Simulation summary

With PBEsol, we obtain for In substituting for Hg in HgCr2O4 in Fd-3m (1 in 4) a substitution energy of -1.5 eV.
Calculations on Zn substituting for Ga (site 2 of 3) in Ba2In3Ga4Sn in C222 (1 in 12) with MACE-MPA-0 (machine-learned potential) yield a substitution energy of 0.2 eV.
Calculations on Ti substituting for Zr in Zr2Co in I4/mcm (1 in 16) with HSE06 yield a substitution energy of 0.2 eV.
With MACE-MPA-0 (machine-learned potential), we obtain for Cd on the Zn site (CdZn) in PdZnF6 in R-3 (1 in 4) a substitution energy of 0.4 eV.
Calculations on Sn on the Zr site (SnZr) in 1T-ZrTe2 (1 in 9) with r²SCAN+rVV10 yield a substitution energy of 3.2 eV.
With PBEsol, we obtain for Ga substituting for Si in Pd3Ni3GeSi2 in P31m (1 in 6) a substitution energy of 0.5 eV.
With r²SCAN, we obtain for Rh on the Fe site (RhFe) in CuAl2-type FeSn2 (1 in 8) (remark: not the ground state) a substitution energy of -1.4 eV.
Calculations on Ca on the Sc site (CaSc) in AlB2-type ScB2 (1 in 8) with r²SCAN yield a substitution energy of 2.8 eV.